{"formula": "Zn-doped anatase TiO2 with 1 Zn substituting for Ti and 1 oxygen vacancy per 8 formula units", "case": "minimum-energy configuration among those tried, stress σ = 0, SG Cm, ideal anatase axes a ≤ b", "xc": "r2SCAN+rVV10", "remark": "not checked against measurements", "lattice parameter a [Å]": 3.700, "b [Å]": 3.869, "c lattice parameter [Å]": 9.935, "V per formula unit [Å^3]": 35.55, "max(abs(α − 90°), abs(β − 90°), abs(γ − 90°)) [deg]": 1.5}
{"formula": "amorphous Al2O3 with 7.2 OH/nm²", "case": "reaction PH2(tBu) → C4H10P* + H* (by P-H scission, with the H going to the surface's O; PH2(tBu) = (tert-butyl)phosphine), simulation cell cross-section 1.11 nm²", "xc": "ωB97M-V//r2SCAN+rVV10", "remark": "not checked against measurements; one patch of a glass that a learned potential made; the slab has a lower form", "reaction energy to the adsorbed products, relative to the separated reactants [eV]": 0.19}
{"formula": "Ta2N", "sg": "P-31m", "case": "Cl migration by the interstitial mechanism, at rest Cl takes a site of N and pushes that atom out, at the highest saddle for diffusion in three dimensions, Cl next to 4 Ta and 3 N", "xc": "r2SCAN", "q_Bader(Cl) [e]": -0.86, "QTAIM atomic basin volume of Cl [Å^3]": 13.9}
{"formula": "V_O in amorphous Ga-Zn-O (Ga:Zn = 1:5 at. ratio)", "case": "model 6 (150 atoms/cell)", "xc": "HSE06", "remark": "a learned potential made the glass; not checked against measurements; the RPA puts such levels lower in energy; corrected for the glass's own relaxation", "E_c − E(+2/0), lowest-energy site for each charge state [eV]": -0.06}
{"formula": "H-transfer step from adsorbed CH3CHC(O)CHCHCHCH to the Rh(111) surface, CH3CHC(O)CHCHCHCH* → CH3CHC(O)CHCHCHC* + H*", "xc": "r2SCAN+rVV10//rev-vdW-DF2", "remark": "the same calculation in rev-vdW-DF2 missed its lab check; the slab's lower magnetic state isn't used", "forward activation barrier from the adsorbed reactant [eV]": 0.39}
{"formula": "Ti2Cd", "sg": "I4/mmm", "case": "r2SCAN structure", "xc": "r2SCAN + Boltzmann transport with a constant relaxation time", "remark": "this method missed its lab check on Hall coefficients for a constant mean free path; a component's sign depends on the scattering that is assumed", "low-field Hall coefficient R_0 for H ∥ a at T = 295 K [×10⁻¹⁰ m³/C]": 8.64, "low-field ordinary Hall coefficient R_H at 295 K for B ∥ c [×10⁻¹⁰ m³/C]": 1.78, "orientationally averaged weak-field ordinary Hall coefficient at 295 K [×10⁻¹⁰ m³/C]": 6.36}
{"formula": "BN", "sg": "No. 216", "case": "Fe_B, atoms exchanged with reservoirs of the pure elements", "xc": "HSE06", "remark": "a hybrid suits this metal reservoir poorly; not checked against measurements", "formation energy with the Fermi level at midgap [eV]": 6.58, "preferred defect charge q with the electron chemical potential at mid-gap [e]": 0.00, "E_f(q = +1, E_F = E_VBM) [eV]": 5.12, "E_f(q = 0, E_F = E_VBM) [eV]": 6.58, "E_f(q = -1, E_F = E_VBM) [eV]": 9.81}
{"formula": "initially bare Ni(100), after adsorbing 1.0 S per nm²", "case": "reaction S(g) → S(surface), 0.96 nm² cell", "xc": "rev-vdW-DF2//r2SCAN+rVV10", "remark": "r2SCAN+rVV10 missed its lab check", "cumulative average reaction energy up to this coverage, starting from zero [eV]": -6.03}
{"formula": "borophosphosilicate glass (Si28B6P4O75, B:P:Si = 3:2:14)", "case": "reaction P=O + H2O → P(OH)-OH of one molecule with one P=O bond, typical-bond average, N = 3", "xc": "PBE0-D3(BJ) on r2SCAN+rVV10 geometries", "remark": "barely checked against measurements; the glass is a bond-switching model; probably about 0.2 eV too low, to judge by coupled cluster on molecules", "ΔE‡ (relative to the separated gas molecule and glass) [eV]": 1.00}
{"formula": "amorphous Ta2O5 with 4.7 OH per nm²", "case": "reaction Mo(C6H6)2 → Mo(C6H6)* + C6H6, 1.27 nm² cell, gas at 10 Pa", "xc": "transition-state theory on optB88-vdW//r2SCAN+rVV10", "remark": "r2SCAN+rVV10 missed its lab check on sticking probabilities; a lower path may exist; a structure isn't fully relaxed; one patch of a glass that a learned potential made; the adsorbed product is no minimum; the products lie above the transition state; the slab has a lower form; with estimated vibrations", "common logarithm of the net per-site reaction rate in s⁻¹ at 150 °C, competition from other reactions ignored": -15.8, "common logarithm of the net per-site reaction rate in s⁻¹ at 250 °C, competition from other reactions ignored": -11.2, "common logarithm of the net per-site reaction rate in s⁻¹ at 350 °C, competition from other reactions ignored": -8.9, "common logarithm of the net per-site reaction rate in s⁻¹ at 450 °C, competition from other reactions ignored": -7.3}
{"formula": "the reaction MoOCl4(g) + 2 CH3CH2OH(g) → Mo(s) + 2 CH3CHO(g) + 1/2 O2(g) + 4 HCl(g)", "xc": "RPBE//rev-vdW-DF2", "remark": "this method missed its lab check, putting depositions too far uphill", "E_elec(products) − E_elec(reactants) [eV]": 4.59, "free energy of reaction, ΔG_r, at 200 °C and a partial pressure of 1 bar for each gas [eV]": 1.69, "free energy of reaction, ΔG_r, at 300 °C and a partial pressure of 1 bar for each gas [eV]": 1.20, "free energy of reaction, ΔG_r, at 400 °C and a partial pressure of 1 bar for each gas [eV]": 0.70}
{"formula": "gas-phase reaction Ni(C2Me2)(CO)3 → Ni(CO)3 + butyne", "case": "C2Me2: 2-butyne, butyne: 2-butyne", "xc": "ωB97M(2)//PBE0-D3(BJ)", "remark": "this method missed its lab check", "BDE_298 [kJ mol⁻¹]": 101.3}
{"formula": "gaseous BCl3(PH3)", "case": "name: trichloro(phosphine)boron", "xc": "r2SCAN-D4//ωB97X-D3(BJ)", "remark": "not checked against measurements", "vertical ionisation energy (VIE) [eV]": 9.95, "electron affinity (adiabatic) [eV]": 0.78, "vertical electron detachment energy of the anion [eV]": 2.00}
{"formula": "gaseous MoCpMe", "case": "name: (cyclopentadienyl)(methyl)molybdenum", "xc": "B2GP-PLYP-D3(BJ)//ωB97X-D3(BJ)", "remark": "not checked against measurements; spin-contaminated; an electronic state is unsure", "E(neutral) − E(anion) with both at the neutral equilibrium geometry [eV]": 0.26}
{"formula": "gas-phase EI fragmentation pathway AlOBr + e⁻ → AlO + Br⁺ + 2e⁻", "xc": "CCSD(T)//ωB97X-D3(BJ)", "remark": "not checked against measurements", "reaction threshold energy from thermochemistry at 0 K [eV]": 15.40}
{"formula": "reaction ZrBr3* → ZrBr2* + Br* on Si-terminated ZrSi2(021) (axes c < a < b)", "xc": "rev-vdW-DF2", "remark": "this method missed its lab check", "forward activation barrier from the adsorbed reactant [eV]": 0.67}